DFT results

With MACE-MPA-0 (machine-learned potential), we obtain for Hg2Cd3Se3Te2 (space group Cm, #8) (remark: without LO-TO splitting) a highest zone-center phonon of 164 cm-1.